Computed values

Crystal  Symmetry  Method  Electronic density of states near the Fermi level (within about 0.2 eV) [states/eV per atom]
ordered Sr₀.₅Ca₀.₅F  R3̄m  DFT-r2SCAN  0.207